Simulation summary

[optB88-vdW] trigonal PbMg₇S₆Se₂ [P3m1, no. 156] (remark: doubtful: it includes the strain energy of another functional's geometry): E_f = -1.5 eV/atom
[GGA-PBEsol] Ga4AlAs3Sb2 [Imm2], at 0.5 GPa: calculated direct band gap = 0.229 eV
[PBEsol0] monoclinic S [C2/c, no. 15], under an applied pressure of 4 GPa: calculated E_gap = 3.6 eV; vs expt.: S (Fddd) at ambient pressure: band gap 2.5 eV
[r²SCAN] Ga4NP2Sb [P3m1]: E_f = -0.2 eV/atom
[rev-vdW-DF2] trigonal Ge₃SSe₃Te₂ [P3m1, no. 156], (0001) plane strained biaxially by -1.2% (remark: doubtful): strain energy = 1.875 meV atom⁻¹
[MACE-MPA-0 (machine-learned potential)] Pd5Pt [P-62m]: E_f = 0.0 eV/atom
[r2SCAN+D3(BJ)] trigonal WSSe [P3m1, no. 156]: harmonic average of the effective mass of holes over crystal directions = 0.834 m₀
[HSE] rhombohedral MgHgSn₂O₆ [R3, no. 146]: calculated E_gap = 2.7 eV
[MACE-MPA-0 (machine-learned potential)] triclinic Cu₄ZnCdSi₂S₄Se₄ [P1, no. 1], +0.5% uniaxial deformation along [010]: strain energy = 0.104 meV atom⁻¹, σ (uniaxial, tension positive) = 0.323 GPa
[optB88-vdW] NiPbBr6 [R-3]: G_VRH = 10.62 GPa, E_VRH = 28.59 GPa, elastic tensor component C11 = 46.15 GPa, elastic tensor component C12 = 22.40 GPa, elastic tensor component C13 = 23.83 GPa, elastic tensor component C33 = 46.70 GPa
[HSE06+D3(BJ)] C6H11NO5 [P1], +1% uniaxial strain along [010]: calculated E_gap = 6.6 eV
[optB86b-vdW] rhombohedral Y₂AsTe [R-3m, no. 166] (remark: doubtful): density of electronic states g(E) within roughly 0.2 eV on either side of the Fermi level = 0.393 states/eV per atom, average v_F = 5.845 10⁵ m/s
[GGA-PBEsol] monoclinic Pb₄Sn₃S₆Se [Cm, no. 8]: E_f = -0.5 eV/atom
[rev-vdW-DF2] SrBi2O4 [R-3m]: volume = 20 A^3/atom
[GGA-PBEsol] rhombohedral RbPrSe₂ [R-3m, no. 166], (10-10) plane strained biaxially by +2.4%: magnetic moment = 0.5 μ_B/atom
[r²SCAN] monoclinic Pd₇Al₃ [C2/m, no. 12]: density of electronic states g(E) within roughly 0.2 eV on either side of the Fermi level = 0.286 states/eV per atom
[HSE] Ba6HfSn3O14 [Amm2]: calculated direct band gap = 4.370 eV
[HSE] NbIr2 [Cmcm], on the lattice of CrIr2: density of electronic states g(E) within roughly 0.2 eV on either side of the Fermi level = 0.561 states/eV per atom
[HSE06+D3] triclinic Se₂S [P1, no. 1], (001) plane strained biaxially by -3.6%: calculated E_gap = 2.3 eV
[r²SCAN] orthorhombic InGa₂AlSb₄ [Ama2, no. 40] (remark: doubtful: the gap is so narrow that the bands may be inverted): electron effective mass = 0.04 m₀
[r2SCAN+D3(BJ)] VSnIrS6 [Cm] (remark: doubtful: the gap is so narrow that the bands may be inverted): electron effective mass = 1.02 m₀
[MS-PBEl] Ti3MoAl2 [P-3m1]: density of electronic states g(E) within roughly 0.2 eV on either side of the Fermi level = 0.401 states/eV per atom
[r²SCAN] monoclinic Ni₂AuAgPb₄ [P2/m, no. 10]: average of the 6 shortest interatomic distances from the Pb site = 2.837 angstrom
[AM05] tetragonal CuTa₂Sb₃ [P-4m2, no. 115]: density of electronic states g(E) within roughly 0.2 eV on either side of the Fermi level = 0.559 states/eV per atom